Within DFT (PBEsol), zirconium interfacial diffusion at the coincidence-lattice interface of Cu(111) against Al-terminated Al2O3(0001) in its α phase (commensurate 13:4 interface supercell, rotated 13.9°, Al2O3 strained -4.2%/-4.2%) (remark: the same calculation in r2SCAN missed its lab check; an idealized interface; the cell's two interfaces act on each other across the thin layer) is found to have a migration energy of the Zr–vacancy pair on Cu sites along [-101] of 2.96 eV and a migration energy of the Zr–vacancy pair on Cu sites along [1-21] of 2.96 eV.
zirconium diffusing along a symmetric Σ3 (111)[1-10] tilt boundary in FCC copper was studied in r2SCAN meta-GGA (remark: this method missed its lab check), where its migration energy of the Zr–vacancy pair on Cu sites along [1-10] equals 0.69 eV and its migration energy of the Zr–vacancy pair on Cu sites along [11-2] equals 0.69 eV.